hybrid DFT (HSE06) gives sodium hydrosulfide (space group I4/m) a computed band gap of 3.9 eV. r2SCAN+D3(BJ) predicts that silicon tetrabromide (space group I$\bar{4}$2m) (at 4 GPa) has a computed band gap of 4.2 eV. hybrid DFT (HSE06) gives CdHg$_{3}$S$_{2}$Te$_{2}$ (space group R3m) a computed band gap of 0.0 eV. optB86b-vdW gives Ni2PtAl3 (space group Cmmm) a computed band gap of 0.0 eV. GFN1-xTB (tight binding) gives Si2CGe (space group Pmn21) a computed band gap of 0.0 eV. hybrid DFT (HSE06) predicts that Re4S4Te3Se (space group R3m) (+1% biaxial strain in the (0001) plane) has a computed band gap of 0.5 eV. rVV10 predicts that Eu2CuZn (space group R3m) has a computed band gap of 0.0 eV. mTASK predicts that KMgBO$_{3}$ (space group C2/c) has a computed band gap of 8.3 eV. MN15-L predicts that La4O4TeS (space group Cmmm) (-0.8% biaxial strain in the (100) plane) has a computed band gap of 2.7 eV. DD-r2SCANH gives KRhO2 (space group Fd-3m) a computed band gap of 3.1 eV. hybrid DFT (HSE06) gives Nb$_{2}$Pd (space group I4/mcm) (-0.8% biaxial strain in the (001) plane) a computed band gap of 0.0 eV. optB88-vdW gives Cd$_{2}$OTe (space group I$\bar{4}$2d) (-1.5% biaxial strain in the (001) plane) a computed band gap of 0.0 eV. hybrid DFT (HSE06) predicts that Ta$_{2}$Mo (space group P4/mmm) has a computed band gap of 0.0 eV. DD-r2SCANH+SOC predicts that Hf$_{2}$SnS$_{2}$Se$_{4}$ (space group P3m1) has a computed band gap of 1.1 eV. hybrid DFT (HSE06) predicts that Ga5Al3Sb4As4 (space group Amm2) (+1.5% uniaxial strain along [100]) has a computed band gap of 0.8 eV. DD-r2SCANH predicts that RbAlBrCl5 (space group P1) has a computed band gap of 6.3 eV.